With r2SCAN+U, we obtain for CaCuMg₃₀O₃₂ (space group P4/mmm) a crystal density of 3.69 g/cm3 and an energy above the lowest-energy combination of other phases of 20 meV/atom.
Calculations on ThPd₅Ag₂ (space group I4/mmm) with r2SCAN+rVV10 yield a crystal density of 12.00 g/cm3, an energy above the lowest-energy combination of other phases of -15 meV/atom, a cohesive energy Ec of 4.92 eV per atom and a total density of states (TDOS) at EF of 0.20 per eV per atom.
Calculations on RuO3 (space group P6322) with r2SCAN yield a crystal density of 5.91 g/cm3, an energy above the lowest-energy combination of other phases of 79 meV/atom, a cohesive energy Ec of 4.53 eV per atom and a total density of states (TDOS) at EF of 0.33 per eV per atom.
Calculations on Sr₅W₃O₁₄ (space group Aea2) with r2SCAN yield a crystal density of 6.39 g/cm3, an energy above the lowest-energy combination of other phases of 68 meV/atom and a cohesive energy Ec of 6.18 eV per atom.
Calculations on Y₂SbTe (space group P4/mmm) with r2SCAN yield a crystal density of 6.00 g/cm3, an energy above the lowest-energy combination of other phases of 7 meV/atom, a cohesive energy Ec of 4.77 eV per atom and a total density of states (TDOS) at EF of 0.36 per eV per atom.
With r2SCAN, we obtain for V5Ga2C3 (space group R-3m) a crystal density of 6.37 g/cm3, an energy above the lowest-energy combination of other phases of -1 meV/atom, a cohesive energy Ec of 5.77 eV per atom and a total density of states (TDOS) at EF of 0.51 per eV per atom.
Calculations on Hg2ZnSe3 (space group Imm2) with r2SCAN+rVV10 yield a crystal density of 7.33 g/cm3, an energy above the lowest-energy combination of other phases of 25 meV/atom and a cohesive energy Ec of 2.30 eV per atom.
With r2SCAN, we obtain for A15 Nb₃Rh a crystal density of 9.29 g/cm3, an energy above the lowest-energy combination of other phases of -29 meV/atom and a total density of states (TDOS) at EF of 0.55 per eV per atom.
Calculations on LaGdO₂ (space group R3̄m) with r2SCAN yield a crystal density of 8.56 g/cm3, an energy above the lowest-energy combination of other phases of 32 meV/atom, a cohesive energy Ec of 6.46 eV per atom and a total density of states (TDOS) at EF of 0.30 per eV per atom.
Experiment gives Ba2ZnS3 (Pnma) a density of 4.52 g/cm³ (orthorhombic, calculated from lattice parameters). Calculations on Ba₂ZnS₃ (space group Pnma) with r2SCAN+rVV10 yield a crystal density of 4.57 g/cm3, an energy above the lowest-energy combination of other phases of -26 meV/atom and a cohesive energy Ec of 4.54 eV per atom.
Calculations on Sr₂YTaO₆ (space group Fm3̄m) with r2SCAN yield a crystal density of 6.19 g/cm3, an energy above the lowest-energy combination of other phases of 67 meV/atom and a cohesive energy Ec of 6.67 eV per atom.
Calculations on Ca2NiIrI (space group P-6m2) with r2SCAN yield a crystal density of 6.10 g/cm3, an energy above the lowest-energy combination of other phases of -9 meV/atom and a cohesive energy Ec of 4.26 eV per atom.
With r2SCAN, we obtain for Pt5Se2 (space group C2/c) a crystal density of 15.06 g/cm3, an energy above the lowest-energy combination of other phases of 206 meV/atom, a cohesive energy Ec of 4.82 eV per atom and a total density of states (TDOS) at EF of 0.60 per eV per atom.
Calculations on Ti₈Al₄CN₃ (space group P3̄m1) with r2SCAN yield a crystal density of 4.27 g/cm3, an energy above the lowest-energy combination of other phases of 3 meV/atom, a cohesive energy Ec of 5.78 eV per atom and a total density of states (TDOS) at EF of 0.45 per eV per atom.
Calculations on Cd₃Te₂S (space group Imm2) with r2SCAN+rVV10 yield a crystal density of 5.56 g/cm3, an energy above the lowest-energy combination of other phases of 20 meV/atom and a cohesive energy Ec of 2.60 eV per atom.
Calculations on InSnO2 (space group R-3m) with r2SCAN yield a crystal density of 6.98 g/cm3, an energy above the lowest-energy combination of other phases of 107 meV/atom, a cohesive energy Ec of 4.24 eV per atom and a total density of states (TDOS) at EF of 0.12 per eV per atom.
With r2SCAN, we obtain for SrHgSn (space group P6₃mc) a crystal density of 7.70 g/cm3, an energy above the lowest-energy combination of other phases of -33 meV/atom, a cohesive energy Ec of 2.48 eV per atom and a total density of states (TDOS) at EF of 0.08 per eV per atom.
With r2SCAN+U, we obtain for Ni₄CoO₈ (space group C2/m) a crystal density of 5.40 g/cm3, an energy above the lowest-energy combination of other phases of 75 meV/atom and a total density of states (TDOS) at EF of 0.12 per eV per atom.
Calculations on Mn₅Ga₃ (space group Cmmm) with r2SCAN yield a crystal density of 7.10 g/cm3, an energy above the lowest-energy combination of other phases of 25 meV/atom, a cohesive energy Ec of 3.26 eV per atom and a total density of states (TDOS) at EF of 0.58 per eV per atom.
Calculations on BaPb₂Bi₂ (space group I4/mmm) with r2SCAN+rVV10 yield a crystal density of 8.84 g/cm3, an energy above the lowest-energy combination of other phases of 70 meV/atom, a cohesive energy Ec of 3.13 eV per atom and a total density of states (TDOS) at EF of 0.51 per eV per atom.
Calculations on La₄Bi₃Te (space group I4/mmm) with r2SCAN yield a crystal density of 7.50 g/cm3, an energy above the lowest-energy combination of other phases of -1 meV/atom, a cohesive energy Ec of 4.57 eV per atom and a total density of states (TDOS) at EF of 0.31 per eV per atom.
Calculations on Ga(IO3)3 (space group P63) with r2SCAN yield a crystal density of 5.15 g/cm3, an energy above the lowest-energy combination of other phases of -42 meV/atom and a cohesive energy Ec of 3.10 eV per atom.
Calculations on Sc₂SbTe (space group P6₃/mmc) with r2SCAN yield a crystal density of 5.51 g/cm3, an energy above the lowest-energy combination of other phases of -14 meV/atom, a cohesive energy Ec of 4.48 eV per atom and a total density of states (TDOS) at EF of 0.63 per eV per atom.
Calculations on Tm₆MnGe₂S₁₄ (space group P3) with r2SCAN yield a crystal density of 5.85 g/cm3 and an energy above the lowest-energy combination of other phases of 15 meV/atom.